Calculated properties

Compound  Symmetry  System  Theory  Remark  Result
ordered Ge0.75Si0.25C  Pm  -  DFT-LDA  -  formation energy from the elements 0.8 eV/atom
PbGe8Si3  P3m1  at 4 GPa  DFT (PBEsol)  -  lowest zone-center optical phonon frequency (negative if imaginary) 25.16 cm-1
barium pyrovanadate (Ba2V2O7)  C2/m  -  vdW-DF2  doubtful  electron effective mass m* 2.84 m_e
Ca3BeN2O  P4/mmm  -  rMGGAC  -  electron effective mass m* 0.40 m_e
zinc-blende GaSb  F-43m  -  B1WC  -  mean atomic volume 28 Å³/atom
beryllium telluride (BeTe)  P42/mnm  uniaxial [110] strain of -1%  DFT (r2SCAN)  -  mean atomic volume 24 Å³/atom
HfCuIn  Immm  -  DFT (PBEsol)  -  formation energy from the elements -0.1 eV/atom
Mo2WAl9  Fmmm  -  DFT (r2SCAN)  -  near-Fermi-level density of states (DOS, window half-width ≈ 0.4 eV) 0.389 states/eV per atom